DFT results

Compound, Space group, Theory, Remark, Top optical phonon [cm-1]
Cd-Zn compound CdZn8, No. 139, DFT-PBEsol, without LO-TO splitting, 167